Simulation summary

When Rh_Si in silicon carbodiimide nitride (space group Aea2) is calculated with HSE (remark: a further charge may be stable), the highest stable charge state is 1 e.

When an O atom (bonded to 2 Ga and 1 Zn; 3.02 Å from the defect) at an O vacancy with one H 3.4 Å away (charge +1; as H on metal; the missing O was bonded to 2 Ga and 1 Zn; the metals nearest to the vacant site are Ga at 1.7 Å, Ga at 2.0 Å, Zn at 2.1 Å, Ga at 3.3 Å and Zn at 3.4 Å) in amorphous ternary oxide containing gallium and zinc in a mole ratio of 2 to 1 is calculated with r²SCAN (remark: not checked against measurements; a learned potential made the glass; without the cell's charged background, about 0.2 eV higher per unit of positive charge; with the core hole its sign may differ), the initial-state O 1s core-level shift (CLS) from the mean O binding energy in the defect-free film is 0.02 eV and the O 1s BE shift (initial state only, same atom, defective minus pristine) is 0.29 eV.

We ran LAK on r²SCAN geometries on an In atom (bonded to 5 O; to 6 O without the defect; 2.55 Å from the defect) at an O vacancy holding two H (charge +2; as one H on metal and a hydroxyl; the missing O was bonded to 4 In; nearest metals In at 2.1 Å, In at 2.3 Å, In at 2.3 Å, In at 2.6 Å and Ga at 3.5 Å) in amorphous 3:1:2 indium-gallium-zinc oxide (remark: such values missed their lab check, which had only other elements; a learned potential made the glass) and found that its C_Q (e²qQ/h) of ¹¹⁵In is 215 MHz.

We ran DD-r²SCAN on W_i in baddeleyite-type hafnium oxide (spin state with total moment 1 μB for defect charge +1 and 0 μB for defect charge 0) (remark: the spin is unsure; the host also self-traps holes; such values missed their lab check) and found that its vertical luminescence energy for valence-band hole capture, initial defect charge 0 is 4.13 eV and its vertical hole photoionization energy of the defect in charge state +1 is 5.88 eV.

When AlSb (F-43m) with Cd on 3.12% of the Al sites (5.4×10²⁰ cm⁻³) (periodic array of neutral dopants, at the undoped r2SCAN+rVV10 lattice, no spin-orbit coupling) is calculated with HSE06 on r²SCAN geometries (remark: not checked against measurements), the number of valence-band holes per acceptor is 1 and the theoretical E_C − E_V of the undoped host is 1.739 eV.

We ran r²SCAN on vacancy-mediated migration of Sb in OsAl (space group Pm-3m) (substituting for Os, as a complex with a vacant Os site) (remark: not checked against measurements) and found that its solute–vacancy binding enthalpy at 0 K (positive when the pair is bound) is 0.34 eV.

We ran HSE on the (N_Ge–Vac_Ge) defect complex in germanium-I (most stable geometry for each charge state) and found that its relaxation volume (charge state -2, electron reservoir at the VBM) is -34.3 Å^3, its relaxation volume in charge state -2 with the Fermi level at the conduction band minimum is -50.7 Å^3, its lowest (most negative or least positive) strain derivative of the formation energy among defect orientations, (001) biaxial tension, charge state -2, Fermi level at the valence band maximum is 178 meV/%, its maximum dE_f/dε over defect orientations for biaxial tensile strain in the (001) plane, q = -2, E_F at the VBM is 249 meV/%, its rate of change of the formation energy with uniaxial-stress tensile strain along [110], q = -2, Fermi energy at the valence band edge, lowest value over orientations is 35 meV/% and its maximum strain derivative of the defect formation energy over orientations, uniaxial tension along [110], charge state -2, Fermi level at the VBM is 208 meV/%.

We ran PBEsol on HSE06 geometries on the (Sc_Ga–Vac_Ga) defect complex in hexagonal gallium nitride (charge 0, spin 3/2, about Cs symmetry, nucleus: N with 3 Ga at 1.94 to 1.95 Å, 3.61 Å from the atom with the most spin) and found that its ¹⁴N Fermi contact hyperfine constant is 8.04 MHz, its ¹⁴N dipolar HFCC A_dip (A∥ = A_iso + 2A_dip) is 9.72 MHz, its quadrupolar coupling constant C_Q for nitrogen-14 is 2.47 MHz and its Voronoi spin population of the atom is 0.655 electrons.

When SiH3SiH2SiH2 on CH3O-covered, Si-terminated NbSi2(10-12) (CH3O coverage 7.8 nm⁻²) (A = 1.53 nm²) is calculated with RPBE//rev-vdW-DF2 (remark: the same calculation in rev-vdW-DF2 missed its lab check on clean surfaces; the surface itself rearranges; the layer rearranges into a higher form than its reference, and a lower one may exist), the ΔE_form (ref. SiH4(g) and H2(g)) is 1.94 eV.

When the (In_Si–Ni_i) defect complex in diamond cubic silicon (space group Fd-3m) (spin-polarized, total moment 1 μB at charge state 0 and 0 μB at charge state -1, not the lowest-energy structure but a metastable one at charge state 0) is calculated with DD-r²SCAN + one-dimensional multiphonon theory with HSE06 coupling (remark: depends on the cell's size; from an extrapolated curve; other routes probably dominate; such values missed their lab check badly, and real capture can be far faster), the direct multiphonon hole capture cross-section at room temperature, charge state -1 is 2.4e-17 cm².

When Co on Li's site in ferroelectric LiTaO3 (space group R3c) (with the pure elements as reservoirs) is calculated with HSE (remark: a hybrid suits this metal reservoir poorly; not checked against measurements), the formation energy at the VBM for charge state 0 is 2.77 eV.

We ran r²SCAN on Vac_Zn in zinc-blende ZnSe (spin-polarized, total moment 0 μB at charge state 0 and 1 μB at charge state -1, not the lowest-energy structure but a metastable one at charge state -1) (remark: the spin is unsure; one vibration describes it poorly; one charge would lose its carrier to a band; from an extrapolated curve; such values missed their lab check) and found that its Huang–Rhys factor on the q = 0 potential energy surface, starting from the q = -1 structure is 58.